Simulation summary

elementary step Mo(C2H5)Cl3* + * → MoCl3* + C2H5* on Mo(110) by harmonic transition-state theory on optB88-vdW//rev-vdW-DF2 (remark: the same calculation in rev-vdW-DF2 missed its lab check on barriers; a bond is so stretched that an adsorbate may be little more than its pieces; only an estimate, as no saddle converged) => log10 of the rate constant of the forward reaction in s⁻¹ at 200 °C 10.1, log10 of the rate constant of the forward reaction in s⁻¹ at 300 °C 10.7, log10 of the rate constant of the forward reaction in s⁻¹ at 400 °C 11.1
Ti in place of one Pt atom in the top plane of the Pt(111) surface by BEEF-vdW on rescaled rev-vdW-DF2 geometries (remark: the same calculation in rev-vdW-DF2 missed its lab check on pure metals) => substitution energy of Ti for Pt relative to bulk Ti and bulk Pt -2.93 eV, segregation energy ΔE_seg referenced to a like site 4.6 Å beneath the surface (negative values favour this site) 0.89 eV
one gallium atom incorporated on the cobalt sublattice of CoAl at 4.1 Å below the Al/Co-terminated (110) face by r2SCAN+rVV10 on rescaled rev-vdW-DF2 geometries (remark: the same calculation in rev-vdW-DF2 missed its lab check on pure metals; the slab may have a lower magnetic state) => Ga_Co defect formation energy with chemical potentials from gas-phase GaH3 minus 3/2 H2 for Ga and the ferromagnetic elemental solid for Co 0.53 eV
amorphous InGaZnO4 (cooled at 3 K/ps), metal with a share of the trapped electrons at interstitial H (charge -1; with two electrons trapped on metals) by LAK on r2SCAN geometries (remark: such values missed their lab check, which had only other elements; a learned potential made the glass; some sites may ionize in a larger cell; some sites aren't minima in HSE06; most sites include a lasting rearrangement of the glass; most sites are probably less stable than at charge +1) => unsigned ¹¹⁵In QCC (C_Q), avg. of the 6 sites with In–O CN of 5 234 MHz
hydrogenated amorphous silicon carbide (SiC:H) with 42% H (modelled as Si40C44H60), one NO molecule by r2SCAN+rVV10 (remark: not checked against measurements; the glass is a bond-switching model; the search can miss sites where the gas takes an electron or reacts) => median over 5 cells of the minimum solution energy (relative to the free gas, negative if bound) -0.27 eV, ΔE_sol with ZPE (most stable site, relative to the free gas, < 0 if bound, median of 5 cells) -0.23 eV
cubic titanium mononitride (space group Fm-3m), lithium diffusion by exchange with a vacancy, on Ti's site, paired with a vacancy of Ti, rich limits set by the pure elements or spontaneous vacancies, ignoring other compounds by r2SCAN (remark: this method missed its lab check; diffusion in real samples may be far faster) => diffusion activation energy at the equilibrium vacancy concentration under Ti-rich conditions 5.59 eV, diffusion activation energy at the equilibrium vacancy concentration under N-rich conditions 3.38 eV
monoclinic hafnium dioxide, lithium incorporated on the hafnium sublattice, charge -2, spin 1/2, about C1 symmetry, nucleus: Hf with 7 O at 2.03 to 2.22 Å, 2.14 Å from the atom with the most spin by DD-PBE0 on HSE06 geometries (remark: this charge is never the stable one; the isotropic part lacks core polarization) => isotropic component of the ¹⁷⁷Hf hyperfine tensor -21.0 MHz, ¹⁷⁷Hf anisotropic hyperfine parameter b (A∥ = a + 2b) -0.88 MHz
hydrogen-passivated Si(100)-2×1 surface with a single H on every dimer atom, C atom (in C6H10; bonded to 3 H and C; one of 2 alike) of reacted 3-hexyne (inserted into a surface Si-Si bond), coverage 0.85 per nm² by r2SCAN on r2SCAN+rVV10 geometries (remark: other products may be lower) => ground-state Bader charge of C 0.03 e, Bader charge on C in the core-hole state, including the charge of the hole -1.08 e, Bader electrons gained by the adsorbate upon core-hole creation (overestimates the charge transfer) 0.18